[scattering in proportion to the density of states in r²SCAN with spin-orbit coupling] orthorhombic barium disilicide (space group #62), temperature: 300, doping: 20: n-type Seebeck coefficient S (n = 10²⁰ cm⁻³, T = 300 K, scattering rate ∝ DOS) = -62 uV/K, thermopower at p = 10²⁰ cm⁻³ and T = 300 K with a scattering rate proportional to the density of states = 60 uV/K
[scattering in proportion to the density of states in r²SCAN with spin-orbit coupling] BaSi2-type barium digermanide, temperature: 300, doping: 20: n-type Seebeck coefficient S (n = 10²⁰ cm⁻³, T = 300 K, scattering rate ∝ DOS) = -62 uV/K, thermopower at p = 10²⁰ cm⁻³ and T = 300 K with a scattering rate proportional to the density of states = 50 uV/K
[scattering in proportion to the density of states in r²SCAN with spin-orbit coupling] stannite CCdTS (space group #121), temperature: 300, doping: 20: n-type Seebeck coefficient S (n = 10²⁰ cm⁻³, T = 300 K, scattering rate ∝ DOS) = 1 uV/K, thermopower at p = 10²⁰ cm⁻³ and T = 300 K with a scattering rate proportional to the density of states = 120 uV/K